Compound; Space group; Functional; Remark; E_mix (ref. HfS2 and HfTe2, both P-3m1) [meV atom⁻¹]
Hf2TeS3; P-3m1; TM; doubtful: it includes the strain energy of another functional's geometry; 19.84